First-principles data

[r2SCAN+rVV10] hydroxylated bixbyite Y2O3(111), with 3.1 bridging OH per nm², after replacing 2.1 OH per nm² by Cl, reaction OH(surface) + HCl(g) → Cl(surface) + H2O(g), 1.94 nm² cell (remark: not checked against measurements): mean energy of reaction for building up this coverage from zero = -0.93 eV, mean ΔE_rxn from 1.0 nm⁻² up to this coverage = -0.77 eV
[HSE06//r2SCAN+rVV10] hydroxyl-terminated cubic bixbyite In2O3(111) carrying 3.4 bridging OH groups per nm², after 2.3 OH groups per nm² were each replaced by one Cl, reaction OH(surface) + HCl(g) → Cl(surface) + H2O(g), 1.78 nm² cell (remark: not checked against measurements): mean energy of reaction for building up this coverage from zero = -0.90 eV, mean ΔE_rxn from 1.1 nm⁻² up to this coverage = -0.76 eV
[RPBE//r2SCAN+rVV10] initially bare wurtzite ZnO(10-10), after replacing 1.5 O per nm² by 2 Cl each, reaction O(surface) + Cl2(g) → 2 Cl(surface) + 1/2 O2(g), 1.34 nm² cell (remark: not checked against measurements): mean energy of reaction for building up this coverage from zero = -1.27 eV
[r2SCAN+rVV10] Al(111) slab, initially bare, with I surface coverage of 3.6 atoms per square nanometre, reaction HI(g) → I(surface) + 1/2 H2(g), 0.83 nm² cell (remark: this method missed its lab check): mean energy of reaction for building up this coverage from zero = -1.43 eV
[rev-vdW-DF2//r2SCAN+rVV10] initially clean amorphous HfO2 with 5.0 O atoms per nm² each replaced by 2 Br, reaction O(surface) + 2 HBr(g) → 2 Br(surface) + H2O(g), 1.20 nm² cell (remark: not checked against measurements; a rebuilt layer, which a real surface needn't reach; one patch of a glass that a learned potential made): mean energy of reaction for building up this coverage from zero = -1.14 eV, mean ΔE_rxn from 2.5 nm⁻² up to this coverage = -0.56 eV
[RPBE//r2SCAN+rVV10] initially bare NiO(100), after replacing 2.9 O per nm² by 2 Cl each, reaction O(surface) + 2 HCl(g) → 2 Cl(surface) + H2O(g), 1.38 nm² cell (remark: not checked against measurements; a rebuilt layer, which a real surface needn't reach): mean energy of reaction for building up this coverage from zero = -1.16 eV, mean ΔE_rxn from 0.7 nm⁻² up to this coverage = -1.24 eV
[rev-vdW-DF2//r2SCAN+rVV10] rearranged form of amorphous Si3N4 with F and NH, after replacing 3.4 N per nm² by 3 F each, reaction N(surface) + 3 HF(g) → 3 F(surface) + NH3(g), 1.16 nm² cell (remark: not checked against measurements; a rebuilt layer, which a real surface needn't reach; its edge-sharing tetrahedra may be unusually reactive; one patch of a glass that a learned potential made): mean energy of reaction for building up this coverage from zero = -3.54 eV, mean ΔE_rxn from 2.6 nm⁻² up to this coverage = -2.72 eV
[RPBE//r2SCAN+rVV10] initially clean Ge(100)-p(2×2) with buckled dimers after adsorption of 1.6 O atoms per nm², reaction O(g) → O(surface), 1.28 nm² cell (remark: r2SCAN+rVV10 missed its lab check on metals; a rebuilt layer, which a real surface needn't reach): mean energy of reaction for building up this coverage from zero = -4.91 eV